Simulation summary

binary-encounter-Bethe (BEB) theory on G0W0 levels//ωB97X-D3(BJ) run on gaseous SiF3(StBu), name: (tert-butanethiolato)trifluorosilane (remark: this method missed its lab check) finished: total electron-impact ionization cross section at the peak = 20.0 Å²
binary-encounter-Bethe (BEB) theory on Hartree-Fock orbitals with an ωB97M-V threshold run on gaseous BHMeCl, name: chloro(methyl)borane (remark: this method missed its lab check) finished: total electron-impact ionization cross section at the peak = 8.17 Å²
binary-encounter-Bethe (BEB) theory on G0W0 levels//ωB97X-D3(BJ) run on gaseous MoCpH, name: (cyclopentadienyl)hydridomolybdenum (remark: not checked against measurements; a ground state's spin is unsure) finished: total electron-impact ionization cross section at the peak = 19.6 Å², electron energy at which the ionization cross section peaks = 66 eV
binary-encounter-Bethe (BEB) theory on G0W0 levels//ωB97X-D3(BJ) run on gaseous RhCp(CO), name: carbonyl(cyclopentadienyl)rhodium (remark: not checked against measurements; a ground state's spin is unsure) finished: total electron-impact ionization cross section at the peak = 22.5 Å², electron energy at which the ionization cross section peaks = 75 eV
binary-encounter-Bethe (BEB) theory on G0W0 levels//ωB97X-D3(BJ) run on gaseous Ir(OAc)3, name: tris(acetato)iridium (remark: not checked against measurements) finished: total electron-impact ionization cross section at the peak = 30.9 Å², electron energy at which the ionization cross section peaks = 84 eV
binary-encounter-Bethe (BEB) theory on G0W0 levels//ωB97X-D3(BJ) run on gaseous YBr3, name: yttrium tribromide (remark: not checked against measurements) finished: total electron-impact ionization cross section at the peak = 17.3 Å², electron energy at which the ionization cross section peaks = 60 eV
binary-encounter-Bethe (BEB) theory on G0W0 levels//ωB97X-D3(BJ) run on gaseous SbBr2, name: antimony dibromide (remark: this method missed its lab check) finished: total electron-impact ionization cross section at the peak = 13.7 Å²
binary-encounter-Bethe (BEB) theory on G0W0 levels//ωB97X-D3(BJ) run on gaseous Mo(SiMe3)F5, name: pentafluoro(trimethylsilyl)molybdenum (remark: not checked against measurements) finished: total electron-impact ionization cross section at the peak = 22.2 Å², electron energy at which the ionization cross section peaks = 92 eV